DFT results

ScZrAu6 [P4/mmm, #123] by HSE12 → density of states within about 0.2 eV of the Fermi energy 0.540 states/eV per atom